Pr3Cu3Sb4 (#220) was studied in DFT (r2SCAN), where its Pr 5d orbital occupancy per atom equals 2.3, its mean energy of the filled praseodymium 5d states measured from the valence band edge equals -2.59 eV, its Cu 3d orbital occupancy per atom equals 9.7, its mean energy of the filled copper 3d states measured from the valence band edge equals -3.31 eV, its Sb 5s orbital occupancy per atom equals 1.6 and its mean energy of the filled antimony 5s states measured from the valence band edge equals -9.37 eV.